Calculated properties

formula & space group & system & method & remark & result \\
\hline
bare, unpassivated (001) surface of the monoclinic polymorph of HfO$_2$ & - & surface Hf atom (bonded to 4 O, and to O of the adsorbate; 0.8 Å below the adsorbate-free surface's top heavy atom) beside intact adsorbed CO, adsorbed at an areal density of 0.95/nm² & r2SCAN ΔSCF on r2SCAN+rVV10 geometries & its lab check passed, but had no case like this; the surface is metastable, as it has a lower form; a bond of the surface opens; less sure for a transition metal in a compound & hafnium 4f7/2 core-electron binding energy shift (ΔCEBE) from the same level in the substrate 0.08 eV; ΔBE_initial(Hf 4f7/2) vs. substrate peak -0.18 eV; relaxation contribution to the Hf 4f7/2 chemical shift with respect to the substrate peak 0.26 eV \\
alpha-aluminum oxide & - & germanium-hafnium pair (Ge$_\text{Al}$–Hf$_\text{Al}$), charge -1, spin 1/2, about C3 symmetry, nucleus: Al with 6 O at 1.85 to 1.98 Å, 4.73 Å from the atom with the most spin, mean of 3 alike & DD-PBE0 on HSE06 geometries & the isotropic part lacks core polarization & isotropic hyperfine parameter a for ²⁷Al 4.57 MHz; b(²⁷Al) = (A$_∥$ − A$_{iso}$)/2 0.36 MHz \\
monoclinic β-Ga$_2$O$_3$ (C2/m) with 4.17% of the Ga atoms replaced by V (1.6×10²¹ cm⁻³) & - & periodic array of neutral dopants, site beside 6 O, at the undoped r2SCAN lattice, a competing form, moved to the site beside 4 O, site symmetry m & r2SCAN meta-GGA & not checked against measurements & energy relative to the preferred form with site symmetry m 0.74 eV; average bond length around V 1.885 Å; shortest nearest-neighbour bond length at the vanadium atom 1.848 Å; longest first-neighbour distance around the vanadium atom 1.905 Å; V off-center displacement 0.12 Å; supercell magnetic moment per dopant atom 2 μB \\
Ga vacancy with added 2 H near the interface of Al$_2$O$_3$ on GaN(0001) & - & d = 3.4 Å into GaN, interface 1: Ga-polar GaN(0001)/Al$_2$O$_3$ & HISS & one site in one model; a metastable level in HSE06; the same calculation in HSE06 missed its lab check & thermodynamic charge transition level ε(0/-1) referenced to the GaN valence band maximum 1.54 eV \\
the reactant complex of the gas-phase oxygen transfer MoCp(CO)(NO) + N2O → MoOCp(CO)(NO) + N2 & - & singlet & ωB97X-D3(BJ) & - & length of the additional Mo-N bond between the two reactants 2.12 Å; Mo-N MBO (additional reactant–reactant bond) 0.28; Hirshfeld fragment charge (first reactant) -0.05 e \\
CH$_3$NCH on Pt(111) & - & - & r2SCAN+rVV10//rev-vdW-DF2 & the same calculation in rev-vdW-DF2 missed its lab check & energy of formation from CH$_4$(g), NH$_3$(g) and H$_2$(g) 1.77 eV \\
gas-phase ligand exchange between SiH$_3$OCH$_3$ and AlH$_3$ to form SiH$_4$ and AlH$_2$(CH$_3$O) & - & - & ωB97M-V//ωB97X-D3(BJ) & not checked against measurements & enthalpy of the singlet transition state relative to the separated reactants at 298 K -45.1 kJ mol⁻¹ \\
B3 aluminum antimonide & - & gold on the aluminum site & HSE06 hybrid DFT & a further charge may be stable & most positive thermodynamically stable charge state 0.00 e; lowest stable charge state -2 e \\
reaction SiH3N(C(CH3)(NCH3))(CH3)* → Me-amd* + SiH3* on NiSi(010) & - & Me-amd: N,N'-dimethylacetamidinate & non-spin-polarized r2SCAN+rVV10//rev-vdW-DF2 in VASP & the same calculation in rev-vdW-DF2 missed its lab check; these minima needn't be the lowest & forward activation energy from the local minimum immediately preceding the transition state 0.211 eV; barrier of the reverse reaction from the nearest minimum on the product side of the transition state 1.205 eV \\
zircon (ZrSiO$_4$) & - & calcium on the silicon site, under the most favourable growth conditions for the dopant, Δμ_Ca = -5.95 eV and Δμ_Si = -7.11 eV relative to the elemental phases & r2SCAN with HSE06 band edges + a polaron self-interaction correction & not converged with the cell's size; not checked against measurements & defect formation energy ΔH$_D$,q (q = -1, E$_F$ = E$_V$) 8.35 eV \\
P21/c monoclinic phase of HfO$_2$ with Sc dopants on 3.12% of cation sites and P co-dopants on 3.12% & - & stress-free, Hf$_{30}$ScPO$_{64}$ SQS supercell, one configuration & r2SCAN+rVV10 & - & effective coordination number of oxygen 3.2; average bond length of O 2.084 Å \\
a 4-atom Rh cluster on bare IrO2(110) & - & lowest heaped or upright form & r2SCAN+rVV10 & the thin slab distorts & shortest Rh-Rh distance in the cluster 2.37 Å; nearest-neighbour distance to surface O 2.00 Å; overall charge state of the cluster from Bader charge analysis 1.25 e; sum of the Hirshfeld spin moments of the cluster atoms 1.9 μB; E$_{adh}$, frozen free-cluster reference (positive = bound) 9.14 eV \\
bare W(110) & - & C atom (in CH3; bonded to 3 H, and to 3 W of the surface; one of 3 alike) of the adsorbed product of the step AlMe* → Al* + Me* (earlier: AlMe3 monomer dissociates at its bond to Me, then the fragment gives Me to the face), coverage 0.88 per nm² & PBEsol ΔSCF on r2SCAN+rVV10 geometries & its lab check passed, but had no case like this; the product may have lower forms & C 1s BE (vs. E$_F$, one-point calibration to experiment) 284.53 eV \\
amorphous Ga-Zn oxide (Ga:Zn = 1:2) & - & O atom (bonded to 4 Zn; 2.87 Å from the defect) at an O vacancy (charge 0; the missing O was bonded to 4 Zn; nearest metals Zn at 1.4 Å, Zn at 1.4 Å, Zn at 1.7 Å, Zn at 3.1 Å and Zn at 3.4 Å) & r2SCAN meta-GGA & not checked against measurements; a learned potential made the glass; with the core hole its sign may differ & O 1s binding energy shift in the initial-state approximation, relative to the O mean in the pristine film -0.47 eV; change in the atom's initial-state O 1s binding energy on introducing the defect -0.06 eV \\
an extra W atom in amorphous Si3N4 & - & charge 0, mean over cells & r2SCAN meta-GGA & a learned potential made the glass; a saddle is unconfirmed & W Bader charge, transition-state configuration of migration 1.16 e; saddle-point net spin moment for migration 1 μB; first-neighbor distance of W at the saddle point for migration 2.06 Å; strain energy of the glass at the transition state of migration 8.65 eV \\
AlH(CH3) adsorbed on Al/Rh-terminated RhAl(110) precovered with 5.9 Cl per nm² & - & 1.01 nm² cell & r2SCAN+rVV10//rev-vdW-DF2 & the same calculation in rev-vdW-DF2 missed its lab check on clean surfaces & reaction energy for formation from Al(s) and CH$_4$(g) -1.56 eV \\
reactant complex of the gas-phase oxidative addition CuCp + SiH2Cl2 → CuH(SiHCl2)Cp & - & multiplicity: singlet & ωB97M-V//ωB97X-D3(BJ) & not checked against measurements & enthalpy minus the summed enthalpies of the isolated reactants, all at 298 K -72.9 kJ mol⁻¹ \\
(Sr, W):ZrO$_2$, antipolar orthorhombic Pbca, Sr/(all cations) = 6.25%, W/(all cations) = 6.25% & - & stress-free, Zr$_{28}$Sr$_2$W$_2$O$_{64}$ SQS supercell, one configuration & r2SCAN meta-GGA & not checked against measurements & shortest pseudocubic lattice parameter 5.075 Å; median of the three pseudocubic lattice parameters 5.126 Å; longest pseudocubic lattice parameter 5.276 Å \\
a-InGaZnO$_4$ surface at a coverage of 6.9 OH/nm² & - & band of the O-H stretch of hydrogen-bonded OH bonded to Ga and In (the higher in wavenumber of 2 such; one mode per cell) at the reacting site before the step O-H* + O-WF5* → (O)2WF4* + HF (earlier: WF6 binds at O-H and loses F as HF), 1.2 nm² surface cell & r2SCAN+rVV10 & such values missed their lab check in r2SCAN+rVV10; one small patch, and a learned potential made the glass; rough for a hydrogen-bonded group & Morse-corrected vibrational frequency 3437 cm-1 \\
hafnium silicate (HfSiO$_4$) & I4$_1$/amd, tetragonal & lanthanum on the hafnium site, total magnetization (μB): 2 for q = +1, 1 for q = 0 & HSE06 hybrid DFT & from an extrapolated curve; such values missed their lab check & E$_{rel}$ (q = 0, from the q = +1 geometry) 1.65 eV; electron–phonon coupling strength (Huang–Rhys factor) in charge state 0, from the geometry of charge state +1 47 \\
B1 magnesium oxide & - & platinum on the magnesium site, total magnetization (μB): 1 for q = -1, 0 for q = -2 & r2SCAN meta-GGA & such values missed their lab check & E$_{rel}$ (q = -1, from the q = -2 geometry) 2.26 eV; E$_{rel}$ (q = -2, from the q = -1 geometry) 1.95 eV \\
the gas-phase dissociative electron attachment e⁻ + TeH(hmds) → Te(hmds)⁻ + H & - & hmds: bis(trimethylsilyl)amido & r2SCAN-D4//ωB97X-D3(BJ) & not checked against measurements & 0 K thermochemical threshold energy 0.54 eV \\
amorphous multicomponent oxide with In, Ga and Zn cations in a mole ratio of 2:3:1 & - & Ga atom (neighbours O at 1.85, 1.87, 2.15 and 2.16 Å; H at 1.58 Å; nearest metal In at 3.29 Å; 1.58 Å from the defect) at an O vacancy holding two H (charge +2; as one H on metal and a hydroxyl; the missing O was bonded to 2 In and 2 Ga; nearest metals Ga at 1.9 Å, Ga at 2.4 Å, In at 2.5 Å, In at 3.0 Å and In at 3.4 Å) & HSE06 ΔSCF on r2SCAN geometries & not checked against measurements; a learned potential made the glass; without the cell's charged background, about 0.2 eV higher per unit of positive charge & Ga 2p core-level binding energy shift relative to the Ga average in the defect-free film 0.14 eV \\
water-induced Si–C bond rupture in a low-κ organosilicate modeled as a Si(OH)$_3$-CH$_3$ cluster in aqueous solution & - & in water alone, 1 additional explicit solvent water, direct route with no adduct & B3LYP-D4/C-PCM & this method missed its lab check & Gibbs free energy rise ΔG (25 °C, between the two barrier-defining points of ωB97M-V) 225.8 kJ mol⁻¹ \\